Calculated properties

Li2ZnSnS4 (lithium zinc tin sulfide) in I-42m, tetragonal was studied in LDA, where its volume per atom equals 20.1 Å³ per atom.
CdMgSe2 (cadmium magnesium selenide) in P3m1, trigonal was studied in HSE06, where its calculated Eg equals 2.38 eV.
Within PBE, Y4MnCuTi2O12 in P-1, triclinic (-3% biaxial strain in the (001) plane) is found to have a longest Mn bond length in the first coordination shell of 2.182 Å and a relative change in the (001) interplanar spacing of 3.394 %.
Within r2SCAN, ScGaAl2N4 in Pm is found to have a static dielectric constant of 10.0.
Within PBEsol, manganese(II) selenide (MnSe) in Cmc21, orthorhombic is found to have a bulk modulus B of 52 GPa.
Ti2Al3C4 (titanium aluminum carbide) in P63/mmc, hexagonal (+0.5% biaxial strain in the (11-20) plane) was studied in PBE, where its average DOS within approximately ±0.4 eV of the Fermi level equals 0.165 states/eV per atom, its strain energy equals 0.626 meV atom⁻¹ and its avg. in-plane stress (+ = tension) equals 1.905 GPa.
Within GFN1-xTB (tight binding), CSi7 in Amm2, orthorhombic is found to have a volume per atom of 19.1 Å³ per atom.
Within PW91, Ba2SnTaO6 (barium tin tantalum oxide) in P4/mmm, tetragonal is found to have an average DOS within approximately ±0.2 eV of the Fermi level of 0.097 states/eV per atom.
CuAu-ordered GaAlAs2 in P-4m2, tetragonal was studied in PBE, where its me* equals 0.06 m0.
Mg3Hg3Se2Te4 in P3m1, trigonal (on the lattice of Cd3Hg3Se2Te4) was studied in PET-MAD-S 1.6 (machine-learned potential), where its G_VRH equals 14.03 GPa, its Hill Young's modulus EH equals 37.20 GPa, its C11 equals 57.79 GPa, its C12 equals 26.39 GPa, its C13 equals 21.78 GPa and its C33 equals 64.88 GPa.
K3SbS3 in R3c was studied in PBEsol, where its calculated Eg equals 2.55 eV.
Sr2HfSi2O8 in P4bm, tetragonal was studied in PBEsol+U, where its calculated minimum vertical band gap equals 3.715 eV.